Calculated properties

Formula, Space group, Case, Method, Density of states within about 0.4 eV of the Fermi energy [states/eV per atom]
1T-PtSe₂, P3̄m1, "neutral Pt-on-Se antisite defect, +2.4% biaxial strain in the (0001) plane, 27-atom supercell", rev-vdW-DF2, 0.260